DFT results

DFT-r2SCAN gives Fe2CoNi5Al4 (P-3m1) a volume of 11.7 Å³ per atom.
DFT-r2SCAN gives Ti3Si7 (Cmcm) a volume of 14.3 Å³ per atom.
DFT-r2SCAN predicts that hexagonal TiWFe3Be (#186) has a volume of 12.0 Å³ per atom.
r2SCAN+U gives monoclinic Zn2FeScO5 (#12) a volume of 11.6 Å³ per atom.
r2SCAN+rVV10 predicts that HoCCl6 (C2/m) has a volume of 27.3 Å³ per atom.
r2SCAN+rVV10 predicts that monoclinic Ni3GeS5 (#11) has a volume of 16.2 Å³ per atom.
r2SCAN+rVV10 predicts that monoclinic AuGaTiS4 (#14) has a volume of 21.8 Å³ per atom.
DFT-r2SCAN gives trigonal Mn2Co3Ir (#156) a volume of 12.6 Å³ per atom.
r2SCAN+rVV10 predicts that SrTe (I-43m) has a volume of 33.6 Å³ per atom.
DFT-r2SCAN gives orthorhombic Y5C3P (#63) a volume of 19.2 Å³ per atom.
r2SCAN+U predicts that Ni2ScNbO6 (P21) has a volume of 10.9 Å³ per atom.
DFT-r2SCAN gives hexagonal Mo5N6 (#182) a volume of 10.4 Å³ per atom.
r2SCAN+U predicts that triclinic Mn4O5(OH)3 (#1) has a volume of 8.6 Å³ per atom.
DFT-r2SCAN gives monoclinic La2ScN3 (#8) a volume of 16.3 Å³ per atom.
DFT-r2SCAN predicts that monoclinic Cr2ZnGe (#4) (without spin polarization) has a volume of 12.8 Å³ per atom.
r2SCAN+U predicts that orthorhombic CoCrMoO4 (#74) has a volume of 11.2 Å³ per atom.
DFT-r2SCAN gives triclinic La3ZrN4 (#2) a volume of 16.5 Å³ per atom.
DFT-r2SCAN gives B3NO6 (P1) a volume of 17.3 Å³ per atom.
r2SCAN+rVV10 gives triclinic Ti4Te5 (#2) a volume of 24.6 Å³ per atom.
DFT-r2SCAN gives Ca2MoCu (Immm) a volume of 27.0 Å³ per atom.
DFT-r2SCAN predicts that tetragonal LuCoIn2 (#139) (without spin polarization) has a volume of 19.8 Å³ per atom.
DFT-r2SCAN gives orthorhombic ZnTa2N4 (#31) a volume of 11.7 Å³ per atom.
r2SCAN+U gives monoclinic ScGaTiO5 (#14) (without spin polarization) a volume of 11.8 Å³ per atom.
r2SCAN+rVV10 predicts that monoclinic Hf2Te5 (#11) has a volume of 30.2 Å³ per atom.
DFT-r2SCAN predicts that Sr8Mo8O23 (I4/mmm) has a volume of 12.9 Å³ per atom.
DFT-r2SCAN predicts that AlSbSiO6 (P3) has a volume of 11.6 Å³ per atom.
r2SCAN+rVV10 gives triclinic SnGe2O5 (#2) a volume of 11.6 Å³ per atom.
DFT-r2SCAN gives orthorhombic BaHfTe2 (#63) a volume of 35.5 Å³ per atom.
DFT-r2SCAN gives tetragonal LaGa3O6 (#142) a volume of 12.2 Å³ per atom.
r2SCAN+rVV10 gives monoclinic Zr2SnO6 (#14) a volume of 11.8 Å³ per atom.
DFT-r2SCAN gives orthorhombic HgIn2GeAs4 (#31) a volume of 26.9 Å³ per atom.
DFT-r2SCAN gives monoclinic ZnScNb2N5 (#8) a volume of 12.2 Å³ per atom.